Calculated properties

compound, space group, theory, result
BaNiO5Y2, "Immm, orthorhombic", DFT-r2SCAN, average spin moment ms per Ni site including the moments it induces 1.91 Bohr magnetons
rubidium hexafluorotungstate(V) (RbWF6), "P-1, triclinic", r²SCAN+U, average spin moment ms per W site including the moments it induces 1 Bohr magnetons
MnO13Te6, "R-3, rhombohedral", r²SCAN+U, average spin moment ms per Mn site including the moments it induces 5 Bohr magnetons
F6MnNi2, "P-31m, trigonal", r²SCAN+U, average spin moment ms per Ni site including the moments it induces 2 Bohr magnetons; average spin moment ms per Mn site including the moments it induces 5 Bohr magnetons